1. AlMe2Cl adsorbed on bare amorphous InGaZnO4, coverage 0.86 per nm², reacted: split into AlCH3Cl (on O) and CH3 (on O), 1 Al-C bond opened: RPBE-D3//r²SCAN+rVV10 (remark: not checked against measurements; one small patch, and a learned potential made the glass; counts from the monomer, though the vapour can be largely dimers; other products may be lower) reactive adsorption energy from the gas (negative if exothermic) -3.46 eV
2. surface decomposition of Mo(C6H6)* to Mo* + C6H6* over Mo(111): rev-vdW-DF2 (remark: this method missed its lab check; the saddle has no imaginary mode on a rigid slab; an earlier saddle may be higher) ETS − EIS, with the adsorbed reactant as initial state 0.93 eV
3. Ru2Mg3 (P4_132), r2SCAN structure: r²SCAN with spin–orbit coupling + Boltzmann transport with a constant mean free path (remark: the same calculation in r2SCAN missed its lab check; the mean Hall coefficient's sign depends on the scattering that is assumed) ordinary low-field Hall coefficient RH at 295 K (negative for electrons) 2.64 ×10⁻¹⁰ m³/C
4. ruthenium aluminide (Pm-3m), substitutional Sc on the Al site at the [001](110) unstable stacking fault: r²SCAN (remark: this method probably overstates the magnetism) local magnetic moment on Sc in the site adjacent to the fault plane 0.02 μ_B, magnetic moment of Sc far from the fault 0.00 μ_B
5. surface reaction Al(N(CH3)2)Cl(ads) → AlCl(ads) + N(CH3)2(ads) on Al3Sc(111) with Al/Sc termination: rev-vdW-DF2 Al-N bond length in the transition state (breaking bond) 3.17 angstrom, magnitude of the TS imaginary frequency with the slab atoms held fixed 22 cm-1, transition-state net Bader charge of the adsorbate -0.71 e, E_ZPE(TS) − E_ZPE(IS) -0.05 eV
6. wurtzite gallium nitride, substitutional arsenic impurity at the nitrogen site, neutral, averaged over directions: HSE06 (partly with r²SCAN force constants) + T-matrix and Boltzmann transport (remark: the same calculation in r2SCAN missed its lab check) lattice heat conductivity for 1 × 10¹⁷ defects per cubic centimetre at 300 K 238 W m-1 K-1, phonon thermal conductivity at 300 K and a defect density of 1 × 10¹⁸ cm⁻³ 235 W m-1 K-1, lattice thermal conductivity at 300 K for a defect concentration of 1 × 10¹⁹ cm⁻³ 208 W m-1 K-1, lattice thermal conductivity κL (300 K, 1e20 defects/cm³) 127 W m-1 K-1, κ_lat(300 K) at a defect concentration of 1×10²¹ cm⁻³ 50.7 W m-1 K-1
7. the reaction CCHCHCHCC* → CCHCCHCC* + H* on Ru(10-15): harmonic transition-state theory on RPBE//rev-vdW-DF2 (remark: the barrier may be far too high, as the path may not begin at the reactant's lowest pose) log10(k1/s⁻¹), forward step, T = 200 °C -3.2, log10(k1/s⁻¹), forward step, T = 300 °C -0.3, log10(k1/s⁻¹), forward step, T = 400 °C 1.8, log10 of the reverse rate constant in s⁻¹ at 300 °C, per site at unit coverages 3.8
8. gas-phase ion-pair formation e⁻ + Ru(CO)3(tBu-dad) → Ru(CO)2(tBu-dad)⁻ + CO⁺ + e⁻, tBu-dad: 1,4-di-tert-butyl-1,4-diazabutadiene: PBE0-D3(BJ)//ωB97X-D3(BJ) (remark: not checked against measurements) thermochemical onset at 0 K 13.85 eV
9. gaseous Ni(OH)(Me-amd), name: (N,N'-dimethylacetamidinato)(hydroxo)nickel: ωB97M-V//ωB97X-D3(BJ) spin degeneracy of the electronic ground state 3
10. reaction 13/3 TiSi2(s) + Ti(CH3CH(CH3)O)4(g) → 2 SiO2(s) + 20/3 SiC(s) + 16/3 TiC(s) + 14 H2(g): RPBE//rev-vdW-DF2 (remark: this method missed its lab check, putting depositions too far uphill) ZPE-uncorrected reaction energy (electronic energies only) -1.70 eV, ΔrG at 200 °C, pi = 1 bar for every gas -11.02 eV, ΔrG at 300 °C, pi = 1 bar for every gas -12.32 eV, ΔrG at 400 °C, pi = 1 bar for every gas -13.64 eV
11. α-Al2O3(0001) (hydroxylated, bridging OH: 15.3 nm⁻²), loss peak (mostly the O-H stretch of hydrogen-bonded OH bonded to two Al and Hf; the higher in wavenumber of 2 such) in the infrared difference spectrum (after less before, reacting groups only, field normal to the surface, 20 cm-1 line width) of the step O-HfCl3* + H2O → O-HfCl2(OH)* + HCl (earlier: HfCl4 binds at O-H and loses Cl as HCl), 1.4 nm² cell: r²SCAN+rVV10 (remark: such values missed their lab check in r2SCAN+rVV10; the product may have lower forms) harmonic vibrational frequency 3402 cm-1
12. unimolecular decomposition of IrF5(g) to IrF4(g) and F(g): PBE0-D3(BJ)//ωB97X-D3(BJ) (remark: not checked against measurements; includes a large, rough spin-orbit shift) bond dissociation energy at 0 K 1.93 eV
13. the gas-phase reaction CrO2(NEtMe)2 → CrO2(NEtMe) + NEtMe: ωB97M-V//PBE0-D3(BJ) (remark: not checked against measurements; unsure, as CCSD(T) disagrees) bond dissociation enthalpy at 298 K 205.3 kJ mol⁻¹, ΔG (298 K, 1 bar) 145 kJ mol⁻¹, ΔG (500 K, 1 bar) 103 kJ mol⁻¹, ΔG (700 K, 1 bar) 61 kJ mol⁻¹
14. atomic O adlayer on Si-terminated hexagonal MoSi2(10-11), 1.07 nm² cell: rev-vdW-DF2 (remark: not checked against measurements; lies above a mixture of thinner and denser layers in rev-vdW-DF2) mean formation energy per adsorbate at 3.7 per nm², against O2(g) -3.54 eV, mean formation energy per adsorbate at 9.4 per nm², against O2(g) -3.65 eV
15. zinc-blende indium antimonide, interstitial boron atom: HSE shortest B–In bond length, q = +1 2.17 angstrom
16. amorphous indium gallium zinc oxide with an atomic ratio of In:Ga:Zn = 5:1:3, Ga atom (neighbours O at 1.93, 1.93, 1.99 and 2.03 Å; H at 1.66 Å; nearest metal Zn at 3.12 Å; 1.66 Å from the defect) at an O vacancy holding two H (charge 0; as two H on metals; the missing O was bonded to 3 In and 1 Ga; nearest metals Ga at 1.9 Å, In at 2.3 Å, In at 2.3 Å, In at 2.4 Å and In at 3.5 Å): r²SCAN (remark: not checked against measurements; a learned potential made the glass; with the core hole its sign may differ) initial-state Ga 1s binding energy relative to the average for gallium in the defect-free film 0.38 eV, initial-state Ga 1s core-level binding energy shift relative to the same atom in the defect-free structure 0.32 eV
17. polar dissociation of an isolated Mn(CO)3 molecule to Mn(CO)2⁻ and CO⁺ by electron impact: B2GP-PLYP-D3(BJ)//ωB97X-D3(BJ) (remark: not checked against measurements; spin-contaminated; a ground state's spin is unsure) thermochemical onset at 0 K 14.46 eV
18. clean Si-Co-Si trilayer-terminated CoSi2(111), C atom (bonded to N and 3 C; C-N 1.49 Å, C-C 1.53 Å) of intact adsorbed SiH2(NHtBu)2, coverage 0.91 per nm²: PBEsol ΔSCF on r²SCAN+rVV10 geometries (remark: not checked against measurements; at best metastable, as a reacted form is lower; the hole is probably overscreened in this small cell) core-level C 1s binding-energy shift (relative to C bonded to N and 3 C in gaseous SiH2(NHtBu)2, after adding the adsorbate-free surface's work function) 0.04 eV
19. silicon (Fd-3m), in biaxial tension in (110), equal strains in the plane, free along its normal: RPBE mean in-plane true stress σ∥ (biaxial ε = 12%) 14.9 GPa, mean in-plane true stress σ∥ (biaxial ε = 14%) 15.6 GPa, mean in-plane true stress σ∥ (biaxial ε = 16%) 15.9 GPa, mean in-plane true stress σ∥ (biaxial ε = 18%) 15.9 GPa, mean in-plane true stress σ∥ (biaxial ε = 20%) 15.7 GPa, mean in-plane true stress σ∥ (biaxial ε = 22%) 15.2 GPa
20. SiO2 on the Si3N4 substrate in model 2, Si atom (bonded to 3 N at 1.71 to 1.75 Å and 1 Si at 2.33 Å; 0.0 Å from the defect's centre; 5.4 Å into the amorphous Si3N4 from the interface) at a Si dangling bond (backed by three N) (charge -1; 5.4 Å into the amorphous Si3N4 from the interface) in a stack: PBEsol ΔSCF on HSE06 geometries (remark: atoms' shifts narrowly missed their lab check; one small model of the interface; the defect has rebonded away from its first site; the frozen core made Si's shifts 12% too large in test molecules; not converged with the cell's size) Si 2p binding energy shift with respect to the same atom without the defect -0.38 eV, initial-state component of the Si 2p CLS vs. the same atom in the defect-free cell -0.16 eV
21. (101) surface of α-cristobalite SiO2 with a single-silanol density of 4.9 nm⁻², etch step (*O)SnF3 + HCl(g) → *OH + SnClF3(g) (HCl breaking the last Sn-O back bond; once the site has reacted with 2 HF; Sn in place of the reacting Si atom; the site also has a dative bond to *OH), 1.63 nm² cell: RPBE//r²SCAN+rVV10 (remark: r2SCAN+rVV10 missed its lab check on barriers; the products lie above the transition state; the saddle covers only part of the step) activation energy Ea with respect to the adsorbed reactant state 1.15 eV, barrier height relative to the separated reactants 1.02 eV, maximum energy increase from any state to any later state along the reaction path, counting desorption 1.15 eV
22. an O vacancy near the interface of amorphous Al2O3 on β-Ga2O3(-201), 6.0 Å into the β-Ga2O3 from interface 1, total charge 0, reaction: the O vacancy + H2 → 2 H on its cations: r²SCAN (remark: one path at one site in one model; not checked against measurements) ETS relative to neutral site + H2(g) 2.82 eV, energy change from the isolated neutral site and gaseous H2 to the final state 0.85 eV
23. silver (Fm-3m), atomic Cl adsorbate on the (111)-oriented surface, unreconstructed, with the A step (close-packed, with a square microfacet), on the vicinal (557) surface with terraces 14.1 Å wide, one Cl per 8.6 Å of step, with Cl in the terrace's middle, bonded to 2 Ag of the terrace: GGA-PBEsol (remark: converged only to about 0.04 eV) ΔΦ relative to the clean surface 0.21 eV
24. lone Cu atom on free-standing defective graphene with a two-atom vacancy, where it lands: r²SCAN+rVV10 (remark: the spin state depends on the k-mesh) local magnetic moment on the Cu atom from Hirshfeld partitioning 0.07 μ_B, M_tot 1 μ_B